DFT results

According to transition-state theory on ωB97M(2)//PBE0-D3(BJ), the gas-phase reaction Y(OMe)3 → YH(OMe)2 + HCHO (remark: not checked against measurements; the saddle lies below the separated products) has a log10 of the high-pressure rate constant in s⁻¹ (200 °C) of -11.2, a log10 of the high-pressure rate constant in s⁻¹ (300 °C) of -6.1 and a log10 of the high-pressure rate constant in s⁻¹ (400 °C) of -2.5. At the DFT-r2SCAN level, an In atom (neighbours O at 2.10, 2.18, 2.18, 2.19, 2.27 and 2.42 Å; nearest metal In at 3.23 Å; 3.53 Å from the defect) at an O vacancy (charge +2; the missing O was bonded to 3 In and 1 Zn; nearest metals In at 2.1 Å, Zn at 2.5 Å, In at 2.6 Å, In at 2.6 Å and In at 3.5 Å) in a-InZnO (In:Zn = 1:1) (remark: such values missed their lab check, which had only other elements; a learned potential made the glass; includes a lasting rearrangement of the glass) shows a quadrupole coupling C_Q of ¹¹⁵In of 218 MHz and a field-gradient asymmetry η of 0.26. At the r2SCAN+rVV10 level, one Fe atom on free-standing monolayer 1H-MoS2 with a vacancy of one Mo and all its six S neighbours (where it lands) (remark: this method missed its lab check) shows a distance from the sheet's mid-plane of 0.03 Å. At the DFT-HSE06 level, F on O's site in amorphous In-Ga-Zn oxide (In:Ga:Zn = 1:3:2) (at an O site originally bonded to Ga at 1.84 Å, Zn at 1.88 Å, In at 2.22 Å, Fermi level at the conduction band minimum, against ½F2 and ½O2) (remark: a learned potential made the glass; not checked against measurements; one site in one model) shows a formation energy (charge +1) of -0.46 eV and a formation energy (charge -1) of 0.45 eV. At the harmonic transition-state theory on r2SCAN+rVV10//rev-vdW-DF2 level, the reaction RhO(MeCp)* → RhO* + (MeCp)* on Rh(211) (remark: the same calculation in rev-vdW-DF2 missed its lab check on barriers; the slab's lower magnetic state isn't used) shows a log10 of the forward rate constant in s⁻¹ (200 °C) of 4.6, a log10 of the forward rate constant in s⁻¹ (300 °C) of 6.0, a log10 of the forward rate constant in s⁻¹ (400 °C) of 6.9 and a log10 of the backward rate constant in s⁻¹ (300 °C, per site at unit coverages) of 1.9. At the harmonic transition-state theory on rev-vdW-DF2 level, Ti(C$_2$H$_5$)(CH$_3$)Cl$_2$(a) + H(a) → Ti(CH$_3$)Cl$_2$(a) + C$_2$H$_6$(a) on Al$_3$Ti(110) (Al-terminated) (remark: this method missed its lab check on barriers) shows a log10 of the forward rate constant in s⁻¹ (200 °C, per site at unit coverages) of 4.4, a log10 of the forward rate constant in s⁻¹ (300 °C, per site at unit coverages) of 6.0, a log10 of the forward rate constant in s⁻¹ (400 °C, per site at unit coverages) of 7.1 and a log10 of the backward rate constant in s⁻¹ (300 °C, per site at unit coverages) of 1.7. At the LAK on r2SCAN geometries level, an O atom (bonded to 4 In; 3.35 Å from the defect) at an O vacancy (charge +2; the missing O was bonded to 2 In, 1 Ga and 1 Zn; nearest metals Zn at 2.0 Å, In at 2.3 Å, In at 2.4 Å, Ga at 2.5 Å and Ga at 2.7 Å) in amorphous In-Ga-Zn oxide (In:Ga:Zn = 4:2:3) (remark: such values missed their lab check; a learned potential made the glass) shows a quadrupole coupling C_Q of ¹⁷O of -2.73 MHz. According to rev-vdW-DF2, the decomposition of SiH$_3$CH$_3$* to SiH$_2$CH$_3$* + H* over silicon-terminated tetragonal MoSi$_2$(112) with preadsorbed fluorine (14.5 atoms/nm²) (cell cross-section 1.24 nm^2) (remark: the layer has a lower arrangement that the search missed; the surface itself rearranges; the layer rearranges into a higher form than its reference, and a lower one may exist; may include a further rebuilding of the surface) has a Si-H distance in the transition state (breaking bond) of 2.04 Å, a magnitude of the transition state's imaginary frequency (rigid slab) of 822 cm-1, a net Bader charge on the adsorbate in the transition state of -0.02 e and a zero-point correction to the forward barrier of -0.04 eV. According to B3LYP-D4/C-PCM, the second transition state in the aqueous oxidation of the Si-Ge bond of Si(OH)3-GeH3 (a cluster model of SiGe) by HO2⁻ (3 further explicit waters, etchant at 1 mol/L, multistep oxidation; at this point: Ge-O forms, Si-Ge breaks, O-O breaks and H transfer) has a Si-Ge distance (bond to the leaving group) of 2.579 Å and a magnitude of the imaginary frequency of 417 cm-1. At the ωB97M-V//ωB97X-D3(BJ) level, the gas-phase dissociation PH(tBu)⁻ → P(tBu)⁻ + H (remark: not checked against measurements) shows a dissociation energy at 0 K of 3.51 eV. At the DFT-r2SCAN level, an extra Ir atom in amorphous Ir45Ta55 (relaxed from the largest voids, mean over sites) (remark: this method missed its lab check; a learned potential made the glass; single hops understate the barrier to diffusion) shows a barrier of the easiest single hop of 1.63 eV. According to r2SCAN + transition-state theory, H at an interstitial site in amorphous InGaZnO$_4$ formed by cooling at 3 K/ps (168-atom supercell, sample 2) (remark: a learned potential made the glass; the activation energy is too high, to judge by measurements) has an activation energy of the defect's diffusivity (charge +1, 100 to 400 °C) of 1.27 eV and a log10 of the diffusivity's Arrhenius prefactor in cm²/s (charge +1, 100 to 400 °C) of -0.9. According to ωB97M-V without VV10//ωB97X-D3(BJ), gaseous AlH2(SMe) (name: dihydrido(methanethiolato)aluminium) (remark: not checked against measurements) has a mean static electronic polarizability of 9.64 Å³. According to r2SCAN+rVV10, a rearranged form of fluorinated monoclinic HfO2(-111), with F, after replacing 2.3 O per nm² by 2 F each (1.31 nm² cell) (remark: a rebuilt layer, which a real surface needn't reach) has a mean Bader charge (added F bonded to 2 Hf) of -0.74 e and a mean F-Hf bond length (added F bonded to 2 Hf) of 2.110 Å. At the r2SCAN+rVV10 level, Ir/Cu(111) (single adatom, 1.5% biaxial compression) (remark: this method missed its lab check on metal adatoms) shows an adsorption energy from the free atom (negative if bound) of -4.178 eV. According to DFT-r2SCAN, an O vacancy with added NH near the interface of amorphous Al2O3 on amorphous InGaZnO4 (6.4 Å into the amorphous InGaZnO4 from interface 1) (remark: one site in one model; the defect moves or rebonds away from this site; a lower structure may be missing; not checked against measurements) has a binding energy (positive if bound) relative to a free NH radical (Fermi level at the CBM of amorphous InGaZnO4) of 2.42 eV.